According to PET-OMat-S (machine-learned potential), AlGaInSb₃ (P3m1) ([11̄00] axis strained uniaxially by +1.5%) has a cell volume per atom of 32.5 Å³/atom.

At the PBE0@PBE level, AsF₆Li (R3̄) ((0001) biaxial strain, ε = +0.8%) shows a theoretical min. direct gap of 9.034 eV.

According to PBEsol, a sheet of In2TeSe (+1% uniaxial strain in its plane, at right angles to a shortest lattice vector) (remark: doubtful) has an electron affinity (EA) of 4.22 eV.

According to SevenNet-0 (machine-learned potential), Au₂In₆Pb (P3̄m1) (remark: without LO-TO splitting) has a highest-frequency Γ mode without LO–TO splitting of 101 cm⁻¹.

At the PBEsol level, Mg2OsH6 (Fm-3m) (+3% biaxial strain in the (111) plane, other dimensions held) shows an E_strained − E_unstrained of 8.089 meV per atom and an average in-plane stress (tensile positive) of 5.318 GPa.

According to PBE, O₆Pb₂SnZr (Amm2) has a theoretical electronic band gap of 2.11 eV.

At the PBEsol level, Ag₂AsBiK₄ (Amm2) ((001) biaxial strain, ε = -1.5%) shows an E_strained − E_unstrained of 1.506 meV per atom and an average in-plane stress (tensile positive) of -0.500 GPa.

According to r²SCAN, rock-salt CTa (Fm3̄m) (remark: without LO-TO splitting) has a highest-frequency Γ mode without LO–TO splitting of 525 cm⁻¹.

At the PBEsol level, AlLaO₇Si₂ (C2) shows an average of the 6 shortest interatomic distances from the Al site of 1.961 Å.

According to PBE, Ge2InGaTe5 (P3m1) (remark: doubtful: it includes the strain energy of another functional's geometry) has an enthalpy of formation of -0.15 eV/atom.

According to r2SCAN+D3(BJ)-ATM, a sheet of InSbTe2Se (on the lattice of BiSbTe2Se) (remark: doubtful) has an IP of 5.72 eV.

At the PBE level, a sheet of PtPdSe2S2 shows a lattice constant a of 5.616 Å, a lattice constant b of 5.745 Å, an average nearest-neighbor distance ⟨dNN⟩ of 2.304 Å, a thickness between the outermost atoms of 6.066 Å, a minimum distance from S to its nearest neighbors of 2.289 Å and a d_max from S to its first coordination shell of 2.358 Å.

According to PBEsol+D3, a two-dimensional crystal of As₂S₃ has an IP of 5.78 eV.

According to PBEsol, Li7TaO6 (R3) (on the lattice of Li7BiO6) has a hole effective mass mh* harmonically averaged over directions of 1.203 m0.

At the WC level, TiCoAgAl (P4mm) (-2.4% biaxial strain in the (001) plane) (remark: doubtful) shows a ⟨vF⟩ of 2.491 10⁵ m/s.

According to PBE+D3(BJ), W3TiS4Se4 (P-6m2) has an enthalpy of formation of -0.83 eV/atom.